Calculated properties

- YNi4Pt (space group F-43m): r²SCAN ε″ (interband, 0.5 eV) 69, ε″ (interband, 0.75 eV) 59, ε″ (interband, 1 eV) 58, ε″ (interband, 1.25 eV) 47, ε″ (interband, 1.5 eV) 36, ε″ (interband, 2 eV) 21
- orthorhombic Ca₃Au₂Bi₂ (space group No. 65): r2SCAN+rVV10 mean Ca Bader volume 14.7 Å^3, mean Au Bader volume 27.5 Å^3, mean Bi Bader volume 42.8 Å^3
- tetragonal BaSrBiInO₆ (space group No. 134): HSE computed E_gap 1.70 eV
- Cs3AgSi4 (space group Pmmn): r2SCAN shifted to the HSE06 gap refractive index extrapolated to infinite wavelength 2.70, high-frequency dielectric constant ε∞ 7.30, refractive index n (λ = 589 nm) 3.22, birefringence Δn at long wavelengths 0.437, birefringence at a wavelength of 589 nm 0.739, energy at which direct absorption first reaches 1 per micrometre 1.82 eV
- tetragonal Hg₂PaCl₅ (space group No. 139): r2SCAN+rVV10 CIELAB lightness L* 67, CIELAB a* (+ red, − green) -9, colour coordinate b* 26, chroma (C*ab) 28
- TiTa3Mo (space group Cm): r²SCAN Ta–Mo nearest-neighbor distance 2.74 Å, Ti–Mo nearest-neighbor distance 2.75 Å
- Zr2TaRh3 (space group Immm): r²SCAN magnitude of CQ(Ta) 861 MHz, frequency of the uppermost Ta NQR line 184 MHz
- tetragonal Ti₂IrPd₂PtAl₂ (space group No. 115): r²SCAN unscreened intraband plasma energy 3.83 eV, lowest unscreened intraband plasma energy over electric-field directions 3.51 eV, lowest plasmon frequency 16.92 eV, solar absorptivity of the opaque material 48 %, visible transmittance T_vis at a film thickness of 10 nm 35 %, spectral width of the hyperbolic regime 0.00 eV
- trigonal TlU(PO₄)₂ (space group No. 164): r2SCAN+U volume 17.5 A^3/atom
- monoclinic Ca₈Zn₂Ga (space group No. 12): r²SCAN saturation magnetic polarisation Js 0.033 T, spin polarization at the Fermi level -73 %
- rhombohedral K₃Be₂Cl₈ (space group No. 166): HSE computed bandgap Eg for a single spin orientation 7.32 eV
- Ba8As5S (space group I-4): r2SCAN+rVV10 Drude plasma frequency 1.22 eV, r.m.s. Fermi speed 1.49 ×10⁵ m/s, resistivity–mean free path product (ρλ) 56.5 ×10⁻¹⁶ Ω m², minimum plasma energy ħω_p 1.20 eV, largest intraband plasma frequency 1.26 eV, figure of merit ρλ along the optimal transport axis 51.6 ×10⁻¹⁶ Ω m²